First-principles data

RPBE gives Si-site Al at the coincidence heterointerface of CoSi2(111) (Si termination) with Si3N4(0001) (β phase) (one solute atom per 0.49 nm², matched at 4:1 surface cells, rotated by 0°, Si3N4 strained by -1.2% and -1.2%) (remark: the same calculation in r2SCAN missed its lab check; an idealized interface, with no sites tried inside the Si3N4; the fracture surfaces are metastable; includes a transfer of charge that parted faces wouldn't have) a solute-induced change in the work of separation per solute atom in the Rice-Wang model, solute on the Si3N4 side after fracture (negative = embrittling) of 1.30 eV.
r2SCAN on r2SCAN+rVV10 geometries predicts that one N2 molecule in Si28B6P4O75 glass (a borophosphosilicate with Si, B and P in the atomic proportions 14:3:2) (at one cell's bottleneck, in a ring of 4 Si, 1 B, 2 P and 7 O atoms, centred 1.9 Å from the nearest atom of the undisturbed glass, closest contact N to O 2.45 Å) (remark: not checked against measurements; the glass is a bond-switching model) has a permeation barrier (highest point on the lowest-barrier path through the glass, relative to the free gas) of 1.69 eV and a bottleneck energy of the easiest diffusion path through the glass, relative to the most stable site of 1.76 eV.
LAK on r2SCAN geometries predicts that InP (F-43m) at a substitutional C doping level of 7.3×10²⁰ cm⁻³ (P-site dopant fraction x = 3.7%) (periodic array of neutral dopants, at the undoped r2SCAN+rVV10 lattice, no spin-orbit coupling) (remark: the same calculation in HSE06 missed its lab check) has a calculated doping-induced band gap change between the host-like band edges of -0.178 eV.
r2SCAN on rescaled PBEsol geometries gives a free-standing (100) nanofilm (thickness 0.52 nm) of cobalt metal (Co) (space group Fm-3m) (3 atomic layers, 300 K, current along [001]) (remark: not checked against measurements) a ballistic Landauer conductance per unit width at μ − EF = -0.2 eV of 8.33 G₀/nm, a ballistic Landauer conductance per unit width at μ − EF = -0.1 eV of 7.76 G₀/nm, a ballistic Landauer conductance per unit width at μ − EF = +0.1 eV of 7.93 G₀/nm and a ballistic Landauer conductance per unit width at μ − EF = +0.2 eV of 7.97 G₀/nm.
r2SCAN (VASP) predicts that Ti on Si's site at the double Shockley stacking fault (6,2) on (0001) in SiC (space group P63mc) (4H polytype, Zhdanov numbers counted towards the Si face, charge 0) has a relaxation volume Ω_rel in the bulk-like region distant from the fault of 5.3 Å^3.
DFT (r2SCAN) predicts that off-center C on the Al site in Ni2Al3 (space group P-3m1) (the 2d Al site) (remark: not checked against measurements) has a ΔEf relative to the most stable C site (Ni-rich limit set by E_f = 0 for a native defect) of 1.25 eV, a ΔEf relative to the most stable C site (Al-rich limit set by E_f = 0 for a native defect) of 2.55 eV and a relative formation energy of C (most stable site = 0) at chemical potentials midway between the two limits of 1.74 eV.
DFT (r2SCAN) predicts that an In atom (bonded to 5 O; 3.49 Å from the defect) at an O vacancy (charge +2; the missing O was bonded to 4 In; nearest metals In at 2.1 Å, In at 2.2 Å, In at 2.6 Å, In at 2.9 Å and In at 3.5 Å) in amorphous In-Ga-Zn oxide (In:Ga:Zn = 2:1:1) (remark: such values missed their lab check, which had only other elements; a learned potential made the glass) has a ¹¹⁵In quadrupole coupling C_Q (eQV_zz/h) of 219 MHz and a η (EFG) of 0.78.
r2SCAN ΔSCF on r2SCAN+rVV10 geometries predicts that a Hf atom (bonded to 4 Cl, and to 3 O of the surface) of intact adsorbed HfCl4 on a-Al2O3 functionalized with OH at 7.2 groups/nm² (coverage 0.90 per nm²) (remark: not checked against measurements; one small patch, and a learned potential made the glass; the surface is metastable, as it has a lower form; a bond of the surface opens; less sure for a transition metal in a compound) has a XPS chemical shift of Hf 4f7/2 vs. Hf bonded to 4 Cl in HfCl4(g) of -1.88 eV, a Hf 4f7/2 initial-state shift vs. Hf bound to 4 Cl in HfCl4(g) of -0.88 eV and a screening contribution to the Hf 4f7/2 binding energy shift with respect to Hf bound to 4 Cl atoms in gaseous HfCl4 of -1.00 eV.
ωB97M-V//ωB97X-D3(BJ) gives gaseous Zn(OtBu)⁺ (cation of: (tert-butoxo)zinc) (remark: the ion is at best metastable) a spin multiplicity of the ground state of 1.
DFT (r2SCAN) predicts that the fcc Rh(111) / Pd3Si-terminated Fe2P-type Pd2Si(0001) junction (listed from the bottom up, matched at 16:3 surface cells, strained by up to 2.1%, each crystal's close-packed rows turned from the last one's by 21°) (remark: this method missed its lab check; an idealized interface; it has moments that may be an artifact; a lower structure may exist) has a W_adh, Pd2Si on Rh of 3.11 J m-2.
r2SCAN+rVV10 predicts that Hf(NMe2)4 adsorbed on bare β-Mo2N(001) (coverage 0.69 per nm², intact) (remark: the surface is metastable, as it has a lower form) has a net QTAIM charge of the adsorbate of -0.24 e and a Δφ upon adsorption of -0.88 eV.
HISS gives a Hf vacancy (V_Hf) in hafnon (hafnium(IV) silicate) (net spin 0 μB at charge -2 and 1 μB at charge -3) (remark: a lower electronic state was found; one charge is never the lowest (negative U); one vibration describes it poorly; such barriers missed their lab check, and real ones can be far lower) a classical activation energy for electron capture at charge -2, from the CC diagram of 0.00 eV, a Marcus activation energy for electron capture by the defect in charge state -2 of 0.05 eV, an Eb,p (classical, CC diagram, q = -3 before capture) of 0.29 eV and a Marcus activation energy for hole capture by the defect in charge state -3 of 0.14 eV.